compound  space group  method  G [GPa]  Young's modulus (Y) [GPa]  Poisson's ratio  crystallographic density D_x [g/cm³]  B [GPa]  elastic anisotropy (universal index)
C8H9BrF3NO  P1  r2SCAN+rVV10  7.0  17.9  0.27  1.97  12.8  1.2